At the rev-vdW-DF2//r2SCAN+rVV10 level, the etch step (*Ge)2(*SiCl)GeCl + HCl(g) → (*Ge)(*SiCl)GeCl2 + *GeH (HCl breaking the Ge-Ge back bond) on Si₀.₅Ge₀.₅(100)-(2×1):Cl (one Cl per dimer atom) (attack on the 2.45 Å bond of Ge, initial distances to Cl, Ge, Ge and Si of 2.16, 2.44, 2.45 and 2.47 Å respectively, 1.22 nm² slab cell) (remark: not checked against measurements; one random arrangement of the alloy) shows an adsorption energy E_ads before reaction (negative = exothermic) of -0.15 eV and a ΔE_rxn from isolated reactants to product of 0.27 eV.

According to HSE06-D3(BJ)//r2SCAN+rVV10, the etch step (*Si)3Si(CH3) + H2O(g) → (*Si)2Si(CH3)(OH) + *SiH (H2O breaking the Si-Si back bond) on CH₃-Si(111) (every atop Si site bearing one CH₃) (lateral cell size: 1.15 nm²) (remark: not checked against measurements) has an adsorption energy E_ads before reaction (negative = exothermic) of -0.11 eV and a ΔE_rxn from isolated reactants to product of 0.91 eV.

At the rev-vdW-DF2//r2SCAN+rVV10 level, the etch step (*O)2SiF2 + CH2F2(g) → (*O)SiF3 + *OCH2F (CH2F2 breaking the Si-O back bond; once the site has reacted with 1 HF) on amorphous SiO2 with 4.1 OH per nm² (at the Si that starts bonded to F at 1.57, F at 1.58, O at 1.60 and O at 1.61 Å, whose 1.61 Å bond breaks, 1.45 nm² cell) (remark: not checked against measurements; one patch of a glass that a learned potential made; one site of one small amorphous model; the surface is metastable, as it has a lower form) shows an adsorption energy E_ads before reaction (negative = exothermic) of -0.45 eV, a ΔE_rxn from isolated reactants to product of -0.41 eV and an energy change on forming the product from the separated reactants at the most favourable site identified of -0.52 eV.

At the RPBE//r2SCAN+rVV10 level, the reaction SiHCl3(g) → SiCl3* + H* (dissociative adsorption) at the two atoms of one dimer (bare Ge and bare Ge) on Ge(001)-(2×1) with all other surface sites capped by H (2.56 nm² simulation cell) (remark: not checked against measurements) shows an E_ads before reaction (negative = bound) of 0.26 eV and an energy of reaction, from isolated reactants to product of -0.81 eV.

At the HSE06-D3(BJ)//r2SCAN+rVV10 level, the reaction SiH2Cl2(g) → SiHCl2* + H* (dissociative adsorption) at the two atoms of one dimer (bare Si and bare Si) on clean Si(001)-2×1, with one Sb atom just under the site (2.36 nm² cell) (remark: not checked against measurements; its electronic state is in doubt) shows an E_ads before reaction (negative = bound) of -0.57 eV and an energy of reaction, from isolated reactants to product of -2.33 eV.

According to ωB97M-V//r2SCAN+rVV10, the reaction N-MoF5* + NH3 → N-MoF4(NH2)* + HF (co-reactant's ligand exchange; following N-H* + MoF6 → N-MoF5* + HF; the grafted Mo is bonded to one N of the surface; one surface proton has also moved) on β-Si₃N₄(0001) bearing 6.0 NH₂ groups and 6.0 NH groups per nm² (1.50 nm² simulation cell) (remark: not checked against measurements) has an E_ads before reaction (negative = bound) of -0.56 eV, a reaction energy from separated reactants to separated products of 0.55 eV, a reaction energy at the most stable site found, from separated reactants to separated products of 0.41 eV, a reaction energy ΔE, separated reactants → adsorbed products (before desorption) of 0.05 eV and an energy needed to release the adsorbed product into the gas phase of 0.50 eV.

According to RPBE//r2SCAN+rVV10, the reaction Si2H6(g) → SiH3* + SiH3* (dissociative adsorption) at the two atoms of one dimer (bare Si and bare Si) on Si₀.₂₅Ge₀.₇₅(001) 2×1 surface with spectator H adatoms away from the reaction site (2.51 nm² simulation cell) (remark: not checked against measurements; one random arrangement of the alloy) has an E_ads before reaction (negative = bound) of 0.15 eV and an energy of reaction, from isolated reactants to product of -1.84 eV.

According to HSE06-D3(BJ)//r2SCAN+rVV10, the ligand transfer F* + Al(CH3)3 → CH3* + AlF(CH3)2, which hands CH3 to a top Al atom (originally bonded to 2 O and 2 F) on fluorinated alpha-Al₂O₃(0001), 10.2 F/nm² (in-plane supercell area: 1.37 nm2) (remark: not checked against measurements; the starting site has a lower form) has an E_ads before reaction (negative = bound) of -1.49 eV, a reaction energy from the separated reactants to the separated products of -0.47 eV, a reaction energy before product desorption, relative to the separated reactants of -1.61 eV and an energy of the desorbed gaseous product relative to its adsorbed state of 1.13 eV.

According to rev-vdW-DF2//r2SCAN+rVV10, the ligand transfer F* + SiCl2(CH3)2 → Cl* + SiFCl(CH3)2, which hands Cl to the added Al atom (originally bonded to 5 F) on α-AlF₃(011̄2) with a single AlF₃ ad-unit (in-plane supercell area: 1.92 nm2) (remark: not checked against measurements) has an E_ads before reaction (negative = bound) of -0.79 eV, a reaction energy from the separated reactants to the separated products of -0.11 eV, a reaction energy before product desorption, relative to the separated reactants of -1.29 eV and an energy of the desorbed gaseous product relative to its adsorbed state of 1.18 eV.

At the HSE06-D3(BJ)//r2SCAN+rVV10 level, the reaction GeH4(g) → GeH3* + H* (dissociative adsorption; GeH3 goes to the Ga atom and H to the N atom) at two bonded surface atoms (bare Ga and bare N) on clean GaN(112̄0) surface (computational cell spanning 1.14 nm^2) (remark: not checked against measurements) shows an adsorption energy E_ads of the reactant (negative = exothermic) of -0.62 eV and a reaction energy ΔEr with respect to the isolated reactants of -1.88 eV.

At the ωB97M-V//r2SCAN+rVV10 level, the ligand transfer F* + Sn(acac)2 → acac* + SnF(acac), which hands acac to a top Hf atom (originally bonded to 5 F and 3 O) on fluorinated m-HfO₂(1̄11), F areal density 18.3 × 10¹⁴ cm⁻² (in-plane supercell area: 1.31 nm2) (remark: not checked against measurements; the starting site has a lower form; the surface is metastable, as it has a lower form) shows an E_ads before reaction (negative = bound) of -0.89 eV, a reaction energy from the separated reactants to the separated products of -0.82 eV, a reaction energy before product desorption, relative to the separated reactants of -2.07 eV and an energy of the desorbed gaseous product relative to its adsorbed state of 1.25 eV.

At the r2SCAN+rVV10 level, the reaction PH3(g) → PH2* + H* (dissociative adsorption) at two neighbouring atoms of a step's edge (bare Si and bare Si) on otherwise H-covered 4H-SiC(000-1) with bilayer steps (2.62 nm² cell) (remark: not checked against measurements; a structure isn't fully relaxed; its electronic state is in doubt) shows an E_ads before reaction (negative = bound) of -0.60 eV and an energy of reaction, from isolated reactants to product of -3.09 eV.

At the HSE06-D3(BJ)//r2SCAN+rVV10 level, the reaction Ga(CH3)3(g) → Ga(CH3)2* + CH3* (dissociative adsorption; Ga(CH3)2 goes to the N rest atom and CH3 to the Al adatom) at an adatom and the nearest rest atom (bare Al and bare N) on clean AlN(0001̄)-(2×2) with Al adatoms (1.00 nm² simulation cell) (remark: not checked against measurements) shows an E_ads before reaction (negative = bound) of -3.23 eV and an energy of reaction, from isolated reactants to product of -3.88 eV.

According to HSE06-D3(BJ)//r2SCAN+rVV10, the reaction O-H* + SiMe3(NMe2) → O-SiMe3* + HNMe2 (first ligand exchange) on hydroxylated wurtzite ZnO(10-10), with 3.0 terminal OH, 3.0 bridging OH and 3.0 H2O per nm² (1.34 nm² cell) (remark: not checked against measurements) has an E_ads before reaction (negative = bound) of -0.76 eV, a reaction energy from separated reactants to separated products of -0.56 eV, a reaction energy at the most stable site found, from separated reactants to separated products of -0.95 eV, a reaction energy ΔE, separated reactants → adsorbed products (before desorption) of -0.89 eV and an energy needed to release the adsorbed product into the gas phase of 0.32 eV.